Calculated properties

| crystal | system | theory | result |
|---|---|---|---|
| vapor-phase conversion of SiH2ClCH2CH3 and Zn(C2H5)2 into SiH2(CH2CH3)2 and Zn(C2H5)Cl by exchange of ligands | - | ωB97X-D3(BJ) | Si-C distance (new bond in the first product) 1.88 Å; Si-C Mayer bond order (new bond in the first product) 1.06; Hirshfeld charge on the Si in the first product 0.32 e; Zn-Cl distance (new bond in the second product) 2.11 Å; Zn-Cl Mayer bond order (new bond in the second product) 1.02; Hirshfeld charge on the Zn in the second product 0.50 e |
| transition state of the gas-phase ligand exchange Pt(CH3)2(cod) + SiH3N(CH3)2 → Pt(N(CH3)2)(CH3)(cod) + SiH3CH3 | singlet path; cod: 1,5-cyclooctadiene | ωB97X-D3(BJ) | Si-C distance (forming bond) 2.12 Å; Si-C Mayer bond order (forming bond) 0.70 |
| first transition state in the aqueous cleavage of the Si-C bond of Si(OH)F2-CH2SiH3 (a cluster model of SiC or SiCO) by NH2O⁻ | 3 further explicit waters, etchant at 1 mol/L, associative path; at this point: 2 Si-O bonds form and H transfer | B3LYP-D4/C-PCM | Si-C distance (bond to the leaving group) 1.878 Å; magnitude of the imaginary frequency 146 cm-1 |
| intermediate in the aqueous cleavage of the Si-C bond of Si(OH)F2-CH2SiH3 (a cluster model of SiC or SiCO) by HF with H3O⁺ | 3 further explicit waters, etchant at 1 mol/L, its parts already together, associative path; at this point: adduct | B3LYP-D4/C-PCM | Si-C distance (bond to the leaving group) 1.860 Å |
| intermediate along the aqueous pathway breaking the Si-C bond of Si(OH)3-CH3 (cluster model for an organosilicate low-k dielectric) by HF2⁻ | 4 further explicit waters, etchant at 1 mol/L, associative path; at this point: adduct | B3LYP-D4/C-PCM | Si-C distance (bond to the leaving group) 1.875 Å; Si-F distance (new bond) 1.773 Å; angle between the new bond and the bond to the leaving group 92 degrees |
| first transition state in the aqueous cleavage of the Si-C bond of Si(OH)2F-CH2SiH3 (a cluster model of SiC or SiCO) by NH2O⁻ | 3 further explicit waters, etchant at 1 mol/L, associative path; at this point: Si-O forms and 2 H transfers | B3LYP-D4/C-PCM | Si-C distance (bond to the leaving group) 1.870 Å; magnitude of the imaginary frequency 288 cm-1; Si-O distance (forming bond) 2.109 Å; angle between the forming bond and the bond to the leaving group 87 degrees |
| transition state of the gas-phase ligand exchange Pt(CH3)2(cod) + SiCl4 → Pt(CH3)(cod)Cl + SiCl3CH3 | singlet path; cod: 1,5-cyclooctadiene | ωB97X-D3(BJ) | Si-C distance (forming bond) 1.90 Å; Si-C Mayer bond order (forming bond) 1.01 |
| vapor-phase conversion of SiH2ClCH3 and BH3 into SiH3Cl and BH2CH3 by exchange of ligands | - | ωB97X-D3(BJ) | Si-C distance (reacting bond in the first reactant) 1.86 Å; Si-C Mayer bond order (reacting bond in the first reactant) 1.13; Hirshfeld charge on the Si in the first reactant 0.35 e; B-H distance (reacting bond in the second reactant) 1.20 Å; B-H Mayer bond order (reacting bond in the second reactant) 0.98; Hirshfeld charge on the B in the second reactant 0.18 e |
| intermediate in the aqueous cleavage of the Si-C bond of SiF3-CH2CH2SiH3 (a cluster model of SiC or SiCO) by OH⁻ | 3 further explicit waters, etchant at 1 mol/L, associative path; at this point: adduct | B3LYP-D4/C-PCM | Si-C distance (bond to the leaving group) 1.876 Å; Si-O distance (new bond) 1.690 Å; angle between the new bond and the bond to the leaving group 122 degrees |
| transition state of the gas-phase ligand exchange Si(CH3)3(N(CH3)2) + SiCl(CH3)3 → SiCl(CH3)2(N(CH3)2) + Si(CH3)4 | singlet path, step 1 of 2 | ωB97X-D3(BJ) | Si-C distance (bond that the reaction breaks) 1.93 Å; Si-C Mayer bond order (bond that the reaction breaks) 0.94; Si-Cl distance (bond that the reaction breaks) 2.64 Å; Si-Cl Mayer bond order (bond that the reaction breaks) 0.46; Si-Cl distance (bond that the reaction forms) 3.78 Å; Si-Cl Mayer bond order (bond that the reaction forms) 0.05 |
| the third intermediate in the aqueous cleavage of the Si-C bond of SiF3-CH2SiH3 (a cluster model of SiC or SiCO) by NH2O⁻ | 3 further explicit waters, etchant at 1 mol/L, associative path; at this point: adduct | B3LYP-D4/C-PCM | Si-C distance (bond to the leaving group) 1.916 Å |
| transition state of the gas-phase ligand exchange Ni(CH2CHCH2)2 + SiH3N(CH3)2 → Ni(CH2CHCH2)(N(CH3)2) + SiH3CH2CHCH2 | singlet path, step 1 of 2 | ωB97X-D3(BJ) | Si-C distance (bond that the reaction forms) 2.05 Å; Si-C Mayer bond order (bond that the reaction forms) 0.81 |